[r2SCAN] Sc4PtAu3 [Pmm2]: plasma energy = 3.77 eV, v_F,rms = 3.78 ×10⁵ m/s, resistivity–mean free path product (ρλ) = 14.1 ×10⁻¹⁶ Ω m², ω_p,min = 3.16 eV, ħω_p (max) = 4.17 eV, electrical resistivity times electron mean free path (ρ·λ) for transport along the best axis = 12.3 ×10⁻¹⁶ Ω m²
[r²SCAN+rVV10] Cu2HgSnTeSe3 [Cm], Mössbauer signal from 119Sn nuclei: δ_IS (Sn, rel. to CaSnO3 or SnO2) = 1.97 mm/s, Sn quadrupole splitting = 0.19 mm/s, V_zz(Sn) = -2.16 ×10²¹ V/m², EFG asymmetry parameter η at the Sn site = 0.63
[r2SCAN] Sr2RuSbO6 [P2_1/c]: occupation n_4d per Ru atom = 6.3, barycentre of the filled part of the Ru 4d band referenced to the valence band edge E_v = -2.47 eV, occupation n_5s per Sb atom = 0.7, barycentre of the filled part of the Sb 5s band referenced to the valence band edge E_v = -10.01 eV, occupation n_5p per Sb atom = 1.1, barycentre of the filled part of the Sb 5p band referenced to the valence band edge E_v = -6.75 eV
[HSE06] wollastonite (CaSiO3) [P-1]: computed E_g = 6.7 eV
[r2SCAN] Mo5MnRh6 [Cmmm]: largest on-site spin moment (sphere-integrated) = 3.64 Bohr magnetons
[r2SCAN] V3PtC [Imma]: magnitude of the spin contribution to the vanadium magnetic moment in the presence of SOC = 0.65 Bohr magnetons
[r²SCAN+rVV10] K3PS4 [Pnma]: average Bader volume per K atom = 21.3 Å3, average Bader volume per P atom = 10.2 Å3, average Bader volume per S atom = 34.1 Å3
[r²SCAN+rVV10] K2PdVSe4 [Fddd]: occupation n_4p per Se atom = 4.6, centre of gravity of the occupied Se 4p states with respect to the Fermi energy = -2.81 eV